{"formula": "gaseous AlCpCl2", "case": "name: dichloro(cyclopentadienyl)aluminium", "xc": "ωB97M-V without VV10//ωB97X-D3(BJ)", "electric dipole moment [D]": 4.08}
{"formula": "dipolar dissociation (DD) channel e⁻ + CuF(NH2) → [NH2]⁻ + [CuF]⁺ + e⁻ (gas phase)", "xc": "B2GP-PLYP-D3(BJ)//ωB97X-D3(BJ)", "remark": "not checked against measurements", "thermochemical threshold Eth(0 K) [eV]": 12.14}
{"formula": "cubic diamond (carbon)", "case": "substitutional chlorine atom, charge +1, spin 1, about C2v symmetry, nucleus: C with 4 C at 1.48 to 1.56 Å, 1.48 Å from the atom with the most spin, mean of 2 alike", "xc": "r2SCAN on HSE06 geometries", "site spin magnetisation (Voronoi-cell integration) [electrons]": -0.007}
{"formula": "interstitial H inside the layer in free-standing monolayer 2H-MoSe2", "xc": "rev-vdW-DF2", "remark": "such values missed their lab check", "charge-state transition level (+1/0) referenced to the VBM [eV]": 1.01, "donor ionization energy (+1/0) [eV]": 0.48, "charge-state transition energy E(+1/0) on the absolute vacuum scale [eV]": -4.52, "acceptor ionization energy (0/−1) [eV]": 1.72, "charge-state transition level (0/−1) under the CBM [eV]": -0.23, "charge-state transition energy E(0/-1) on the absolute vacuum scale [eV]": -3.81}
{"formula": "an adatom of O on free-standing monolayer SnSe (puckered)", "xc": "rev-vdW-DF2", "remark": "a carrier spreads over the cell; the same atoms are lower as another defect; one charge is never the lowest in HSE06 (negative U); an unsure charge correction; its spin or shape changed in this method; such values missed their lab check", "charge-state transition level (−1/−2) referenced to the VBM [eV]": 0.43, "charge-state transition level (−1/−2) under the CBM [eV]": 0.58, "charge-state transition energy E(-1/-2) on the absolute vacuum scale [eV]": -4.10}
{"formula": "tantalum metal (Ta)", "sg": "Im-3m", "case": "Ta vacancy at the 1/2⟨111⟩ screw dislocation line, Burgers vector b = 1/2⟨111⟩, ξ = ⟨111⟩, linear defect density of 1 per 8.5 Å", "xc": "DFT (PBEsol)", "remark": "the same calculation in r2SCAN missed its lab check", "Eb to the dislocation, positive if attractive [eV]": 0.56}
{"formula": "a single Cu adatom on Mo(110) with Zr in a quarter of its top layer", "xc": "r2SCAN+rVV10", "remark": "this method missed its lab check on metal adatoms; the added element's arrangement is assumed", "Eb of the adatom relative to the free atom (negative = bound) [eV]": -3.908}
{"formula": "atomic F adsorbed on Si(100)-(2×1), with one NH2 and one H on each dimer, and every NH2 on the same side of the row", "case": "coverage 0.85 per nm²", "xc": "r2SCAN+rVV10", "remark": "a bond of the surface opens; some Bader basins are ill defined", "Bader charge on the adsorbate (net, positive for electron loss) [e]": -0.89}
{"formula": "In-Ga-Zn oxide (amorphous, 2:1:1 metal atomic ratio)", "case": "In atom (bonded to 6 O at 2.11 to 2.39 Å), pristine, quenched model 4", "xc": "r2SCAN meta-GGA", "remark": "such values missed their lab check, which had only other elements; a learned potential made the glass; the sign means little, as η is near 1", "¹¹⁵In quadrupole coupling C_Q (eQV_zz/h) [MHz]": -163, "ηQ": 0.94}
{"formula": "amorphous Al2O3 film surface with an areal OH density of 7.2/nm²", "case": "reaction O-H* + MoO2Cl2 → O-MoO2Cl* + HCl at a full inhibitor layer of butyltrihydroxysilane (bound by Si(nBu)(OH)3 + OH* → SiC4H11O3* + H2O; 3.6 per nm²), less one molecule per cell,, slab cell with a surface area of 1.11 nm²", "xc": "rev-vdW-DF2//r2SCAN+rVV10", "remark": "not checked against measurements; one patch of a glass that a learned potential made; the slab has a lower form", "reaction energy with the products still adsorbed, referenced to the separated reactants [eV]": -0.71}
{"formula": "Te-substituted ZrO2 (monoclinic, P21/c) with a Te cation fraction of 3.12%", "case": "cell and ions relaxed to zero stress, single Zr31TeO64 SQS cell", "xc": "r2SCAN+rVV10", "effective coordination number of tellurium": 4.1, "mean bond length at Te sites [Å]": 2.031, "effective coordination number of zirconium": 6.7, "mean bond length at Zr sites [Å]": 2.143, "effective coordination number of oxygen": 3.4, "mean bond length at O sites [Å]": 2.142}
{"formula": "cubic indium(III) arsenide", "sg": "F-43m", "case": "beryllium atom occupying an indium lattice site, q = -1, n_def = 1 × 10²⁰ cm⁻³, no scattering by free carriers", "xc": "r2SCAN + T-matrix and Boltzmann transport", "remark": "this method missed its lab check on dopants that give free carriers; the defect's scattering is probably a little low; the host's gap nearly or wholly closes in this functional", "300 K lattice thermal conductivity with phonon MFPs boundary-limited to 20 nm [W/m-K]": 2.73, "300 K lattice thermal conductivity with phonon MFPs boundary-limited to 100 nm [W/m-K]": 5.57, "300 K lattice thermal conductivity with phonon MFPs boundary-limited to 1000 nm [W/m-K]": 11.0}